{"compound": "PdPtHf4", "space_group": "P4/mmm, No. 123", "method": "DFT-PBEsol", "calculated energy band gap [eV]": 0.00}
{"compound": "ZnCd4Se5", "space_group": "R-3m, No. 166", "method": "DFT-r2SCAN", "ρ_calc [g/cm³]": 6.830, "mean NN distance [angstrom]": 2.793, "a [angstrom]": 3.964, "unit-cell parameter c [angstrom]": 48.78, "average Cd-site bond length (6 nearest neighbors) [angstrom]": 2.832}
{"compound": "NbZrN2", "space_group": "P4/mmm, No. 123", "system": "+3.38% shear strain between [110] and [001]", "method": "DFT-PBEsol", "remark": "without LO-TO splitting", "top zone-centre optical mode [cm⁻¹]": 533}
{"compound": "TiZr2Se4S2", "space_group": "C2/m, No. 12", "method": "r2SCAN-L", "remark": "doubtful: it includes the strain energy of another functional's geometry", "formation enthalpy [eV per atom]": -1.49}